1. ZrLaTe₃ in C2/m, #12, neutral Zr monovacancy, supercell of 30 atoms: DFT-HSE06 average DOS within approximately ±0.4 eV of the Fermi level 0.328 states/eV per atom
2. ordered RhIn₀.₁₂₅Ga₀.₁₂₅Al₀.₇₅ in I4/mmm, #139: MS-PBEl average DOS within approximately ±0.4 eV of the Fermi level 0.358 states/eV per atom
3. ordered MgIn₀.₇₅Al₀.₂₅ in P4/mmm, #123: DFT-PBEsol average DOS within approximately ±0.4 eV of the Fermi level 0.386 states/eV per atom
4. TaNbGe4 in C2/m: DFT-HSE06 average DOS within approximately ±0.4 eV of the Fermi level 0.238 states/eV per atom
5. Cu₂YMg in Fm3̄m, #225, Ti substitutional on Y, substituted fraction x = 1/8: DFT-PBEsol average DOS within approximately ±0.4 eV of the Fermi level 0.644 states/eV per atom
6. Sr2Ir3Rh in R-3m: DFT-PBEsol average DOS within approximately ±0.4 eV of the Fermi level 1.024 states/eV per atom
7. fcc titanium: MS2 average DOS within approximately ±0.4 eV of the Fermi level 1.581 states/eV per atom
8. In₅LiLa in P4/mmm, #123: HSE12s average DOS within approximately ±0.4 eV of the Fermi level 0.359 states/eV per atom
9. PtNi5Se8 in I-4m2, neutral Ni vacancy (4-fold site), 28-atom cell: DFT-r2SCAN average DOS within approximately ±0.4 eV of the Fermi level 0.530 states/eV per atom
10. copper cobaltite spinel, neutral F interstitial, supercell of 28 atoms: DFT-HSE06 average DOS within approximately ±0.4 eV of the Fermi level 0.000 states/eV per atom, M_tot per cell 5 Bohr magnetons, largest local spin magnetic moment μ_spin 1.008 Bohr magnetons
11. ScPt2Ga7 in I4/mmm, neutral Ga vacancy (4-fold site), 30-atom cell: r²SCAN+SOC average DOS within approximately ±0.4 eV of the Fermi level 0.316 states/eV per atom
12. ZnRu₂V in Fm3̄m, #225: r²SCAN+D3(BJ)-ATM average DOS within approximately ±0.4 eV of the Fermi level 0.778 states/eV per atom